formula & space group & system & method & remark & result \\
\hline
LuO$_{12}$Y$_7$ & I2$_1$2$_1$2$_1$, no. 24 & holes & r²SCAN + spin-orbit coupling & The holes are so heavy that they may hop rather than move in bands, which the calculation assumes & thermoelectric power (TEP) at 900 K with doping of 1e+18 per cubic centimetre 808 μV/K; thermoelectric power (TEP) at 900 K with doping of 1e+19 per cubic centimetre 609 μV/K; thermoelectric power (TEP) at 900 K with doping of 1e+20 per cubic centimetre 411 μV/K; thermoelectric power (TEP) at 900 K with doping of 1e+21 per cubic centimetre 216 μV/K \\
ZnIn2Se4 & I-4 & holes & r²SCAN + spin-orbit coupling & - & peak τ-scaled power factor σS²/τ at 300 K 8.3 ×10¹⁰ W/(m K² s); peak τ-scaled power factor σS²/τ at 600 K 29 ×10¹⁰ W/(m K² s); peak τ-scaled power factor σS²/τ at 900 K 52 ×10¹⁰ W/(m K² s) \\
AgLaSnTe$_3$ & P2$_1$/m, no. 11 & electrons & r²SCAN + spin-orbit coupling & The undoped crystal's own electrons and holes change the coefficient by 10 μV/K or more up to 10¹⁸ per cm³ at 900 K, and the second set's often at heavier doping and lower temperature too. Those values hang on the gap, and on giving electrons and holes the same relaxation time. r2SCAN usually makes a gap too narrow. HSE06 gives these bands a gap of 1.10 eV & thermoelectric power (TEP) at 300 K with doping of 1e+18 per cubic centimetre -503 μV/K; thermoelectric power (TEP) at 300 K with doping of 1e+19 per cubic centimetre -311 μV/K; thermoelectric power (TEP) at 300 K with doping of 1e+20 per cubic centimetre -155 μV/K; thermoelectric power (TEP) at 300 K with doping of 1e+21 per cubic centimetre -39 μV/K \\
Au$_2$BaS$_4$Sn & C222$_1$, no. 20 & 300 K & r²SCAN+rVV10 & - & κ$_L$,a 1.9 W m-1 K-1; lattice thermal conductivity along the b axis 0.83 W m-1 K-1; κ$_{ph}$ ∥ c 0.91 W m-1 K-1 \\